With r2SCAN+rVV10, we obtain for the Na_Sb defect in stibnite diantimony trisulfide [Pnma, No. 62] (at the 4c position, 6 × S at ⟨d⟩ = 2.84 Å) a r_min(Na–S), charge state q = +2 of 2.69 Å, an off-centre displacement of the Na atom at charge +2 of 1.68 Å, a r_min(Na–S), charge state q = 0 of 2.79 Å, an off-centre displacement of the Na atom at charge 0 of 0.68 Å, a r_min(Na–S), charge state q = -2 of 2.80 Å and an off-centre displacement of the Na atom at charge -2 of 0.26 Å.